Calculated properties

At the HSE06+D3 level, RhSeI (space group P2<sub>1</sub>/m, monoclinic) (remark: doubtful: two programs disagree under rev-vdW-DF2) shows a cell parameter a of 6.299 Å.